Simulation summary

PET-OMAD-S (machine-learned potential) predicts that LuNi3Si2 (P6/mmm) (+1% biaxial strain in the (0001) plane) has a strain-induced change in total energy of 1.956 meV atom⁻¹ and an average of the two in-plane principal stresses (tension taken as positive) of 2.302 GPa. PET-OMat-S (machine-learned potential) gives LiNbCoAl (F-43m) (under uniaxial strain of -0.8% in the [110] direction) a strain-induced change in total energy of 0.649 meV atom⁻¹ and a uniaxial stress σ (positive in tension) of -1.892 GPa. GFN1-xTB (tight binding) predicts that InB3N4 (Amm2) (under biaxial strain of +1.5% in the (010) plane, other dimensions fixed) (remark: doubtful: it relaxed to a cell whose proportions differ from the given one's by over 8%) has a strain-induced change in total energy of 8.162 meV atom⁻¹ and an average of the two in-plane principal stresses (tension taken as positive) of 7.019 GPa. r²SCAN gives CuSn2As3 (Cc) ([100], [010] shear strain component = +1.5%) a strain-induced change in total energy of 0.635 meV atom⁻¹ and a τ of 0.528 GPa. GGA-PBEsol predicts that a sheet of SnGeS3 (both in-plane lattice constants changed by +1%) has a strain-induced change in total energy of 0.524 meV atom⁻¹ and an average in-plane stress (tensile positive) of 0.346 N/m. r²SCAN gives beta-Li3TaO4 (C2/c) (under uniaxial strain of +2% in the [001] direction) a strain-induced change in total energy of 1.548 meV atom⁻¹ and a uniaxial stress σ (positive in tension) of 3.017 GPa. vdW-DF3-opt2 predicts that Ba2Ru2AsPF2 (Imma) (+3% shear strain between [100] and [001]) has a strain-induced change in total energy of 2.207 meV atom⁻¹ and a τ of 1.181 GPa. MACE-MPA-0 (machine-learned potential) gives Gd2C (R-3m) (uniaxially strained by -3% along [0001], zero transverse strain) a strain-induced change in total energy of 4.202 meV atom⁻¹ and a uniaxial stress σ (positive in tension) of -2.086 GPa. PET-OMat-S (machine-learned potential) gives Cs2AuBi (Cmcm) ((001) biaxial strain, ε = +1.5%) a strain-induced change in total energy of 1.342 meV atom⁻¹ and an average of the two in-plane principal stresses (tension taken as positive) of 0.301 GPa. PET-MAD-S 1.6 (machine-learned potential) predicts that InAl5N6 (P3m1) ((0001) biaxial strain, ε = -1%) has a strain-induced change in total energy of 2.679 meV atom⁻¹ and an average of the two in-plane principal stresses (tension taken as positive) of -3.998 GPa. CHGNet 0.3.0+D3(BJ) (machine-learned potential) predicts that ordered Fe2Si1.5Ge1.5 (C222) (under uniaxial strain of +0.75% in the [001] direction) has a strain-induced change in total energy of 0.273 meV atom⁻¹ and a uniaxial stress σ (positive in tension) of 0.911 GPa. CHGNet 0.3.0 (machine-learned potential) gives KSmO2 (R-3m) (under uniaxial strain of +0.75% in the [11-20] direction) a strain-induced change in total energy of 0.474 meV atom⁻¹ and a uniaxial stress σ (positive in tension) of 1.020 GPa.